When S diffusion along the coincidence interface of Cu(111) with Si-terminated 3C-SiC(111) (matched at 13:9 surface cells, rotated by 13.9°, SiC strained by -1.4% and -1.4%) is calculated with RPBE (remark: the same calculation in r2SCAN missed its lab check; an idealized interface), the excess energy of S on a substitutional site over the most favorable S configuration there is 0.00 eV, the energy of the S_Cu–v_Cu pair above the most favourable S configuration there is 0.71 eV and the energy of the S interstitial/interstitialcy relative to the lowest-energy S configuration there is 1.41 eV.